DFT (r2SCAN) gives Zr4CuAl (space group No. 97) a bulk modulus B of 109 GPa.
DFT (r2SCAN) predicts that Ca2InTaO6 (space group No. 12) has a bulk modulus B of 168 GPa.
r2SCAN+rVV10 gives KBa4Bi3O (space group No. 140) a bulk modulus B of 27 GPa.
DFT (r2SCAN) predicts that Ba9Nb10O30 (space group No. 2) has a bulk modulus B of 188 GPa.
DFT (r2SCAN) predicts that WPdPt (space group No. 44) has a bulk modulus B of 289 GPa.
r2SCAN+U gives GeV3O9 (space group Cc) a bulk modulus B of 51 GPa.
r2SCAN+U gives SrSnVF6 (space group No. 163) a bulk modulus B of 49 GPa.
DFT (r2SCAN) predicts that Y6PtZn5 (space group No. 65) has a bulk modulus B of 73 GPa.
DFT (r2SCAN) gives KLi2As (space group No. 59) a bulk modulus B of 22 GPa.
DFT (r2SCAN) gives Ba2Ir2InSn3 (space group No. 8) a bulk modulus B of 62 GPa.
DFT (r2SCAN) gives YCu3Te3 (space group No. 148) a bulk modulus B of 52 GPa.
DFT (r2SCAN) predicts that Zr5TiZn6 (space group Cmmm) has a bulk modulus B of 112 GPa.
DFT (r2SCAN) predicts that SrPdPt2 (space group R-3m) has a bulk modulus B of 137 GPa.
r2SCAN+rVV10 predicts that Ba2InSnS5 (space group No. 36) has a bulk modulus B of 43 GPa.
DFT (r2SCAN) gives Zr2RuGa8 (space group P4/mmm) a bulk modulus B of 113 GPa.
DFT (r2SCAN) predicts that TiPt4 (space group No. 123) has a bulk modulus B of 256 GPa.